Calculated properties

When MnTaC in P-62m, No. 189 is calculated with DFT (PBEsol), the DOS near EF (about ±0.2 eV) is 0.543 states/eV per atom.